Simulation summary

Calculations on ordered Sc0.5Al0.5N (space group No. 6) with HSEsol yield a calculated smallest direct gap of 1.801 eV.